Calculated properties

Within DFT-HSE06, the (110) surface plane of tetragonal CaSnO2S (space group P4mm) (a half layer of O termination above CaSnS, from the bulk band edges) is found to have a VBM depth below vacuum of 7.7 eV.
The (10-10) surface plane of trigonal Rb2PdC2 (space group P-3m1) (Rb termination above PdC2, from the bulk band edges) was studied in DFT-r2SCAN, where its VBM depth below vacuum equals 2.2 eV.
The (01-12) surface of NaMn(CN)3 (space group R-3) (ending in Na (out of NaC) over N, C (out of NaC) and N, from the bulk band edges) was studied in DFT-HSE06, where its VBM depth below vacuum equals 6.5 eV.
Within DFT-r2SCAN, the (100) surface plane of orthorhombic Al4SnO7 (space group Pmn21) (AlO termination above O, from the bulk band edges) is found to have a VBM depth below vacuum of 6.5 eV.
The (105) surface of Ba3Sn2 (space group P43212) (ending in BaSn over Ba2Sn, from the bulk band edges) was studied in DFT-r2SCAN, where its VBM depth below vacuum equals 3.0 eV.
Within r2SCAN+U, the (010) surface plane of monoclinic InV2O6 (space group C2) (V termination above 2 O, from the bulk band edges) is found to have a VBM depth below vacuum of 7.7 eV.
The (130) surface plane of orthorhombic BaLa2Te4 (space group Cmcm) (BaTe termination above 2 Te, from the bulk band edges) was studied in r2SCAN+rVV10, where its VBM depth below vacuum equals 4.9 eV.
The (10-10) surface of LiBeSb (space group P63mc) (ending in half a plane of Li over BeSb, from the bulk band edges) was studied in DFT-r2SCAN, where its VBM depth below vacuum equals 3.0 eV.
The (010) surface plane of monoclinic Ag2Cu2TeO6 (space group C2/m) (AgCuO2 termination above TeO2, from the bulk band edges) was studied in DFT-HSE06, where its VBM depth below vacuum equals 6.3 eV.
The (10-2) surface plane of niobium trisulphide-I (space group P-1) (S termination above a half layer of S, S, S, a half layer of Nb, S, S, S, a half layer of S and S, from the bulk band edges) was studied in DFT-HSE06, where its VBM depth below vacuum equals 5.2 eV.
The (130) surface plane of orthorhombic AgNiF3 (space group Cmcm) (Ag termination above F, from the bulk band edges) was studied in DFT-HSE06, where its VBM depth below vacuum equals 7.1 eV.
Within DFT-HSE06, the (101) surface plane of orthorhombic Cs2TlBr5 (space group Pnma) (CsTlBr termination above Br, from the bulk band edges) is found to have a VBM depth below vacuum of 6.5 eV.
Within r2SCAN+rVV10, the (001) surface plane of monoclinic Na(CH4ON2)Cl·H2O (space group C2) (H2Cl termination above N, from the bulk band edges) is found to have a VBM depth below vacuum of 6.8 eV.
Within DFT-r2SCAN, the (11-1) surface plane of monoclinic ordered In0.25Ga0.75N (space group Cm) (Ga2N2 termination above InGaN2, from the bulk band edges) is found to have a VBM depth below vacuum of 6.0 eV.
The (110) surface plane of double perovskite Ba2CoMoO6 (2 O termination above Ba2CoMoO2, from the bulk band edges) was studied in DFT-HSE06, where its VBM depth below vacuum equals 6.2 eV.
The (010) surface plane of monoclinic Ni(VO)2(PO4)2 (space group P21/c) (O termination above V, from the bulk band edges) was studied in DFT-HSE06, where its VBM depth below vacuum equals 9.0 eV.
The (101) surface of La7GdO12 (space group I212121) (ending in O over La3O3, from the bulk band edges) was studied in DFT-r2SCAN, where its VBM depth below vacuum equals 4.4 eV.
The (14-50) surface plane of rhombohedral Tm6ReO12 (space group R-3) (Tm2O2 (out of Tm6ReO8) termination above 2 O, Tm4ReO6 (out of Tm6ReO8) and 2 O, from the bulk band edges) was studied in DFT-r2SCAN (remark: 4f levels left out), where its VBM depth below vacuum equals 2.3 eV.
Within DFT-HSE06, the (110) surface of AgAlTeS (space group Cc) (ending in S over Al, from the bulk band edges) is found to have a VBM depth below vacuum of 6.2 eV.
The (10-1) surface plane of monoclinic Al2Te5 (space group C2/m) (a half layer of Te termination above Te and Te, from the bulk band edges) was studied in r2SCAN+rVV10, where its VBM depth below vacuum equals 4.9 eV.
Within DFT-HSE06, the (1-11) surface plane of triclinic C18H20Cu2I2N2O4S2 (space group P-1) (a half layer of H2I2 termination above H, from the bulk band edges) is found to have a VBM depth below vacuum of 5.4 eV.
The (001) surface plane of triclinic gadolinium disilicate (space group P-1) (O termination above 2 O, from the bulk band edges) was studied in DFT-r2SCAN, where its VBM depth below vacuum equals 7.5 eV.
Within DFT-HSE06, the (40-1) surface plane of monoclinic Cu2HfTe3 (space group C2/m) (Te termination above Cu, from the bulk band edges) is found to have a VBM depth below vacuum of 4.8 eV.
Within DFT-HSE06, the (110) surface plane of tetragonal ZnBeGe2N4 (space group I-4) (ZnGeN2 termination above N, from the bulk band edges) is found to have a VBM depth below vacuum of 6.4 eV.